Calculated properties

## In4Co4BiSb3 (P-43m)
r²SCAN+SOC results
mean density of states in a window of roughly ±0.4 eV centred on E_F: 0.745 states/eV per atom